First-principles data

Calculations on Mg1 Pb1 Sn2 Te4 (P2/m, no. 10) with HSE06 yield a calculated widest DOS gap near the Fermi level E_F of 0.321 eV and a calculated gap between the highest occupied and lowest unoccupied levels of 0.321 eV.